Calculations on Y2Cu2In [P4/mbm] (element: H) with DFT (r2SCAN) yield a mean binding energy of hydrogen atoms occupying interstitial voids of 0.69 eV/atom, a volume expansion upon H insertion of 2.6 %, a hydrogen atoms accommodated per host formula unit of 2, a ΔE vs. competing phases (H-filled host) of 67 meV per atom and an abs(ΔV) per H atom added of 1.3 Å3.